Calculated properties

With rev-vdW-DF2//r2SCAN+rVV10, we obtain for the etch step (*O)SiF(CH3)2 + HF(g) + NH3(g) → *OH + NH3(g) + SiF2(CH3)2(g) (HF breaking the last Si-O back bond, with NH3 as the proton's relay) on OH-terminated SiO2(101) (α-cristobalite, single silanols, 4.9 OH nm⁻²) (1.63 nm² slab model) (remark: r2SCAN+rVV10 missed its lab check on barriers; a barrierless path may exist; a higher saddle may lie on the way) an ETS (relative to separated reactants) of -0.77 eV and a reverse barrier height measured from the adsorbed product state of 0.36 eV. With r2SCAN, we obtain for interstitial H near the interface of ZrO2/SiO2 on Si(001) (0.7 Å into the amorphous SiO2 from interface 2, the first interface of SiO2 with ZrO2, bonded to 1 O at charge +1, bonded to 1 Si at charge -1, Fermi level at the VBM of Si, against H2 molecules) (remark: one site in one model; includes a wider rearrangement of the stack; its depth differs with its charge; not checked against measurements) a formation energy, charge state -1 of 0.01 eV. Calculations on one impact of a neutral 15 eV Ar atom on initially bare Cu(111), after adding 9.1 Cl per nm² (incident along the normal, aimed at a point 0.1 Å from the highest Cu atom, on a line that passes 1.83 Å from Cl 1.6 Å above the top and 1.97 Å from Cl 1.6 Å above the top, slab at 0 K, depths below the host's highest atom, negative above it) with r2SCAN molecular dynamics (remark: one trajectory, not a mean) yield a substrate kinetic energy Ek at 79.5 fs of 8.77 eV, a substrate kinetic energy Ek at 119.7 fs of 8.08 eV, a substrate kinetic energy Ek at 159.9 fs of 6.26 eV, a substrate kinetic energy Ek at 200.1 fs of 5.94 eV, a substrate kinetic energy Ek at 240.3 fs of 6.40 eV and a substrate kinetic energy Ek at 280.5 fs of 4.98 eV. With HSE06, we obtain for a substitutional Al impurity complexed with a substitutional Al impurity in carbon in Fd-3m, #227 (ground-state structure at each charge state q) a relaxation volume for q = +1, EF at the VBM of 15.9 Å^3, a defect relaxation volume in charge state +1 at EF = E_CBM of 16.8 Å^3, a min. slope of formation energy vs. (001) biaxial tensile strain across orientational variants of the defect, q = +1, EF = VBM of -868 meV/%, a maximum dE_f/dε over defect orientations for biaxial tensile strain in the (001) plane, q = +1, EF at the VBM of -800 meV/%, a dE_f/dε for uniaxial stress ∥ [110] (ε > 0 in tension, q = +1, EF = E_VBM, min. over orientations) of -579 meV/% and a max. dE_f/dε over orientations (uniaxial stress ∥ [110], tensile ε > 0, q = +1, EF = E_VBM) of -280 meV/%. With rev-vdW-DF2, we obtain for surface-bound CH2C(CH)CH2 on aluminum-terminated NiAl(100) (remark: this method missed its lab check) a ΔE_form (ref. CH4(g) and H2(g)) of 2.09 eV. With r2SCAN with semicore states, we obtain for an O atom (bonded to 2 Ga and 2 Zn at 1.82 to 2.24 Å) in amorphous GaZnO_x (Ga/Zn = 5/1) (pristine structure from quench run 4) (remark: such values missed their lab check; a learned potential made the glass) an oxygen-17 quadrupolar coupling C_Q of 2.72 MHz. With rev-vdW-DF2, we obtain for an ordered monolayer of the sulfonic acid C4H10O3S (R-SO3H → RSO3* + H*, R = butyl, H* on a surface anion) on bare β-Ga2O3(010) (1.46 molecules per nm², 1 per cell) a number of gauche dihedrals in the tail chains of 0 per cell, an average number of molecule–surface bonds of 2 per molecule and an average length of the bonds between the molecule's oxygen and surface gallium of 1.94 Å. With PBEsol on r2SCAN geometries, we obtain for vacancy-mediated migration of Ge in molybdenum hemicarbide in Pbcn, #60 (substituting for Mo, with an Mo vacancy partner, cell setting a < c < b) (remark: the same calculation in r2SCAN missed its lab check) a diffusion activation energy at constant vacancy concentration of 2.43 eV. Calculations on a C atom (in C6H16HfN2; bonded to 2 H, N and C; one of 2 alike) of the adsorbed product of the step O-H* + O-Hf(NEtMe)3* → (O)2Hf(NEtMe)2* + HNEtMe (earlier: Hf(NEtMe)4 binds at O-H and loses NEtMe as HNEtMe) on (-111)-oriented monoclinic ZrO2 after surface hydroxylation (4.5 × 10¹⁴ OH/cm² in bridging sites) (at a coverage of 0.75/nm²) with r2SCAN ΔSCF on r2SCAN+rVV10 geometries (remark: its lab check passed, but had no case like this; the product may have lower forms) yield a C 1s BE (vs. E_vac of the adsorbate-free surface, one-point calibration to experiment) of 290.03 eV. With r2SCAN on r2SCAN+rVV10 geometries, we obtain for the adsorbed product of the step SiH2Cl* → SiH2* + Cl* (earlier: SiH2Cl2 dissociates at its bond to Cl) on clean Rh(111) surface (at a coverage of 1.01/nm²) (remark: the product may have lower forms) a work function after adsorption of 4.99 eV. Calculations on the gas-phase formation of ZrH3F and HF from ZrH2F2 and H2 by protonolysis with ωB97X-D3(BJ) yield a R_Zr–F (reacting bond in reactant 1) of 1.89 Å, a BO_Mayer(Zr–F) of the reacting bond in reactant 1 of 0.96, a Hirshfeld partial charge on the Zr atom of the first reactant of 0.87 e, a reactive hydrogen–hydrogen bond length in the second reactant of 0.76 Å and a MBO of the reacting H–H bond in reactant 2 of 1.00. Calculations on Mn on the Ga site complexed with Si on the Ga site in wurtzite gallium mononitride (charge 0, spin 5/2, about Cs symmetry, nucleus: Mn with 4 N at 2.07 to 2.13 Å, part of the defect and with the most spin) with DD-PBE0 on HSE06 geometries (remark: not checked against measurements) yield a ⁵⁵Mn quadrupole coupling constant CQ of 18.9 MHz. Calculations on Ca on the Al site in rhombohedral lanthanum aluminium oxide with r2SCAN yield a N_unpaired (q = 0) of 1 and a N_unpaired (q = -1) of 0.0. With r2SCAN, we obtain for a Mn interstitial defect in orthorhombic lead(II) zirconate (remark: a lower state may be missing) a N_unpaired (q = -4) of 3, a N_unpaired (q = -5) of 2, a local magnetic moment on the Mn atom in charge state +4, within its PAW sphere of 2.99 μB, a local magnetic moment on the Mn atom in charge state +3, within its PAW sphere of 3.44 μB, a local magnetic moment on the Mn atom in charge state +2, within its PAW sphere of 2.87 μB and a local magnetic moment on the Mn atom in charge state +1, within its PAW sphere of 3.82 μB. Calculations on Ge on the Zn site in cubic zinc monoselenide (charge state +2) with PBEsol yield an isotropic on-site force constant of Ge of 11.5 eV/Å². Calculations on Cd on the Si site in pentatitanium trisilicide in P63/mcm, #193 with RPBE on r2SCAN geometries (remark: not checked against measurements) yield a solution energy of Cd relative to bulk Cd and bulk Si of 2.95 eV.